Simulation summary

hexagonal yttrium disilicide was studied in r²SCAN (remark: another defect is cheaper), where its energy cost of the most favourable interchange of two atoms of different species equals 3.81 eV.

Within r²SCAN, hexagonal BaCuSb (P6$_{3}$/mmc) (elements: metals) (remark: another defect is cheaper) is found to have an energy cost of the most favourable interchange of two atoms of different species of 2.44 eV.

orthorhombic Gd$_{3}$NbO$_{7}$ (Cmcm) was studied in r²SCAN, where its energy cost of the most favourable interchange of two atoms of different species equals 1.34 eV.

Within r²SCAN+rVV10, Ac5AsP4 (P63/mmc) (elements: metals) (remark: another defect is cheaper) is found to have an energy cost of the most favourable interchange of two atoms of different species of 10.08 eV.

orthorhombic Y$_{3}$Ir$_{3}$Sn (Cmcm) (elements: metals) was studied in r²SCAN, where its energy cost of the most favourable interchange of two atoms of different species equals 0.63 eV.

hexagonal BaIr$_{2}$Al$_{9}$ (P6/mmm) was studied in r²SCAN, where its energy cost of the most favourable interchange of two atoms of different species equals 3.27 eV.

Within HSE, orthorhombic silver indium sulfide is found to have an energy cost of the most favourable interchange of two atoms of different species of 1.25 eV.

Within r²SCAN, hexagonal Hf$_{5}$Sn$_{3}$ (P6$_{3}$/mcm) (elements: metals) is found to have an energy cost of the most favourable interchange of two atoms of different species of 3.06 eV.

orthorhombic ErRhS$_{3}$ (Pnma) (elements: metals) was studied in r²SCAN, where its energy cost of the most favourable interchange of two atoms of different species equals 3.09 eV.

Mo$_{2}$AlC MAX phase was studied in r²SCAN, where its energy cost of the most favourable interchange of two atoms of different species equals 1.88 eV.

Within r²SCAN, AcNi5 (P6/mmm) (elements: metals) (remark: another defect is cheaper) is found to have an energy cost of the most favourable interchange of two atoms of different species of 5.80 eV.

orthorhombic ordered ThTe$_{0.5}$Se$_{1.5}$ (Pmn2$_{1}$) (elements: metals) was studied in r²SCAN+rVV10, where its energy cost of the most favourable interchange of two atoms of different species equals 6.97 eV.

NiAg4O (I4/mmm) (elements: metals) was studied in r²SCAN, where its energy cost of the most favourable interchange of two atoms of different species equals 2.02 eV.

rhombohedral LiMgScTeO$_{6}$ (R3) (elements: metals) was studied in r²SCAN, where its energy cost of the most favourable interchange of two atoms of different species equals 0.17 eV.

monoclinic Hf$_{2}$N$_{2}$Po (C2/c) (elements: metals) was studied in r²SCAN (remark: another defect is cheaper), where its energy cost of the most favourable interchange of two atoms of different species equals 11.41 eV.

monoclinic Cu$_{3}$MoAsSe$_{3}$ (Cm) was studied in r²SCAN (remark: another defect is cheaper), where its energy cost of the most favourable interchange of two atoms of different species equals 1.97 eV.

orthorhombic BaSc$_{2}$Te$_{4}$ (Pnma) (elements: metals) was studied in r²SCAN, where its energy cost of the most favourable interchange of two atoms of different species equals 2.70 eV.

NaReN2 (P63/mmc) was studied in r²SCAN, where its energy cost of the most favourable interchange of two atoms of different species equals 11.17 eV.

Within r²SCAN, Y7As3Se6 (R-3) (remark: another defect is cheaper) is found to have an energy cost of the most favourable interchange of two atoms of different species of 11.36 eV.

Within r²SCAN, cubic HfRuTe (F$\bar{4}$3m) (elements: metals) is found to have an energy cost of the most favourable interchange of two atoms of different species of 3.67 eV.

hexagonal MoCoSi (P$\bar{6}$2m) (elements: metals) was studied in r²SCAN, where its energy cost of the most favourable interchange of two atoms of different species equals 1.88 eV.

Within r²SCAN, SrIr4Zn8 (I4/mmm) is found to have an energy cost of the most favourable interchange of two atoms of different species of 0.95 eV.

tetragonal Ni$_{6}$GaSi (P4/mmm) was studied in r²SCAN, where its energy cost of the most favourable interchange of two atoms of different species equals 0.12 eV.

Mo16Co16Ga15 (I-43m) (elements: metals) was studied in r²SCAN, where its energy cost of the most favourable interchange of two atoms of different species equals 0.40 eV.